Simulation summary

compound, system, functional, remark, stable charge q between the valence and conduction band edges of a-InGaZnO4 [e]
an O vacancy with added H and F near the interface of amorphous SiO2 on amorphous InGaZnO4, 2.2 Å into the amorphous InGaZnO4 from interface 1, HISS, one site in one model; shallow levels aren't counted, 2